In5CoY [P4/mmm] | PET-OMat-S (machine-learned potential) | ΔE_f: -0.26 eV atom⁻¹
PbFeCu [P4/nmm] | GGA-PBEsol | ΔE_f: 0.27 eV atom⁻¹
SnAlCu10 [P-62m] | MACE-MPA-0 (machine-learned potential) | ΔE_f: -0.05 eV atom⁻¹
Ni12PtSn3 [P4/mmm] | GGA-PBEsol | ΔE_f: -0.17 eV atom⁻¹